Computed values

GaAlP2 (P-4m2), +1% biaxial strain in the (001) plane
functional: PET-OMAD-S (machine-learned potential)
orientation-averaged phonon thermal conductivity at 300 K: 41.72 W m⁻¹ K⁻¹
κL (⊥ c, 300 K): 44.78 W m⁻¹ K⁻¹
c-axis component of the lattice thermal conductivity tensor at 300 K: 35.59 W m⁻¹ K⁻¹
lattice thermal conductivity (κxx + κyy + κzz)/3 at 300 K with one isotope per element: 42.62 W m⁻¹ K⁻¹